At the r2SCAN level, KLaO6Ti2 in #12 (under uniaxial strain of -2% in the [010] direction) shows an a-axis lattice constant of 11.45 Å, a length of lattice vector b of 5.304 Å, a c lattice constant of 5.928 Å, a crystal density of 3.672 g/cm^3, a mean nearest-neighbour distance of 1.980 Å and a shortest Ti–neighbor distance in the first coordination shell of 1.749 Å.
At the rev-vdW-DF2 level, N2O2Pt in #166 shows an electron band mass of 3.11 mₑ.
At the HSE06 level, WC-type molybdenum mononitride shows a density of states N(E) averaged over approximately EF ± 0.2 eV of 0.435 states/eV per atom and an average Fermi velocity of 7.828 10⁵ m/s.
According to rev-vdW-DF2, Zr2Nb2Pd in I4/mmm (remark: doubtful: it includes the strain energy of another functional's geometry) has a formation energy of -0.32 eV per atom.